| compound | symmetry | theory | ΔHf [eV atom⁻¹] |
|---|---|---|---|
| Ni4BSi | P4/mmm | RPA@r2SCAN | -0.17 |